{"formula": "bare Cu(111) versus amorphous SiO2 with 4.1 OH per nm²", "case": "initial uptake of RuO4 after the inhibitor trimethoxy(phenyl)silane (100 Pa; a full layer wherever it stays), precursor at 10 Pa", "xc": "transition-state theory on optB88-vdW//r²SCAN+rVV10 (no better than guessing on published processes)", "remark": "r2SCAN+rVV10 missed its lab check on sticking probabilities; first steps on ideal surfaces, not a film's selectivity; one patch of a glass that a learned potential made; the limits are for a further step that takes 1 s or no time; the slab has a lower form; this approach missed its lab check on selectivity; uptake on Cu(111) may be too high", "lower limit of log10 of the uptake-rate ratio Cu(111)/SiO2 at 150 °C": 10.1, "upper end of the range of log10(rate on Cu(111) / rate on SiO2) for uptake at 150 °C": 22.2}